Computed values

## Cs₄Zn₃CdAs₄ in I4̄2m, No. 121
LDA results
remark: doubtful: it includes the strain energy of another functional's geometry
energy of mixing ΔE_mix (reference states: CsCdAs and CsZnAs, both in space group P4/nmm): 9.383 meV/atom